Simulation summary

Zn₃HgS₄ (zinc mercury sulfide) in P4̄3m, no. 215; HSE; ω_max(Γ) of the simulation cell 317.6 cm^-1
zinc-blende germanium carbide in F4̄3m, no. 216; GGA-PBEsol; ω_max(Γ) of the simulation cell 747.2 cm^-1; enthalpy of mixing ΔH_mix with respect to pure Fd3̄m germanium and Fd3̄m carbon 365.0 meV per atom